DFT results

compound, symmetry, system, functional, hole effective mass (harmonic mean over directions) [m₀], elastic strain energy [meV per atom], average in-plane stress (tensile positive) [GPa]
monoclinic Cd₂Zn₃MgO₆, Cm, -1% isotropic strain within the (100) plane, PBE, 0.411, 1.236, -1.332